DFT results

ordered InP0.6As0.4 [No. 160]; PET-MAD-S 1.6 (machine-learned potential) (remark: without LO-TO splitting); highest phonon wavenumber at q = 0 (without LO–TO splitting) 329 1/cm